Simulation summary

Formula, Space group, System, Theory, Electronic DOS in a window of about ±0.4 eV centered on the Fermi energy [states/eV per atom]
MgHf4S8 (magnesium hafnium sulfide), C2/m, "neutral antisite Mg on the Hf sublattice (Mg(Hf)) (site 1 of 2), 26 atoms/cell", r²SCAN+SOC, 0.280